DFT results

GGA-PBE gives an isolated sheet of W₂Se₃S (+3% uniaxial strain along a shortest lattice vector) a lattice constant a of 6.766 Å, a lattice constant b of 11.31 Å, a mean distance to the nearest neighbour of 2.480 Å, a height between the outermost atoms of 3.423 Å, a shortest distance from W to its first shell of neighbours of 2.406 Å and a longest distance from W to its first shell of neighbours of 2.572 Å.
PBE+U gives monoclinic CoNa₂Se₂O₈ in C2/c a lattice constant a of 10.41 Å, a lattice constant b of 8.544 Å, a lattice constant c of 9.535 Å and a β of the conventional cell of 119.7 °.